crystal	symmetry	system	theory	result
ZrV2SiC4	No. 156	-	r²SCAN+SOC	N(E) within ~0.2 eV of EF 0.649 states/eV per atom
SnMo2Se4Te2	No. 8	-	DFT (r2SCAN)	N(E) within ~0.2 eV of EF 0.296 states/eV per atom
Co2Al3	No. 164	biaxial ε∥ = +2%, (11-20) plane	WC	N(E) within ~0.2 eV of EF 0.810 states/eV per atom
RuPt5	No. 12	at 16 gigapascals	DFT (r2SCAN)	N(E) within ~0.2 eV of EF 1.297 states/eV per atom; arithmetic mean of the Voigt and Reuss shear moduli 120.3 GPa; Young's modulus E in the Hill approximation 325.2 GPa; νH 0.352; longitudinal wave velocity of the polycrystalline aggregate 5.015 km/s; polycrystalline transverse sound velocity 2.399 km/s
Ru7Pb3	No. 12	-	rMS-RPBEl	N(E) within ~0.2 eV of EF 1.171 states/eV per atom
La4SnSe3	I4/mmm	-2.25% uniaxial strain along [110], other dimensions held	AM05	N(E) within ~0.2 eV of EF 0.441 states/eV per atom
Sc4CoPt3	Pmm2	on the lattice of Sc4CoNi3	DFT (r2SCAN)	N(E) within ~0.2 eV of EF 0.731 states/eV per atom
Ti5WCo4	No. 123	at 4 gigapascals	DFT (r2SCAN)	N(E) within ~0.2 eV of EF 0.959 states/eV per atom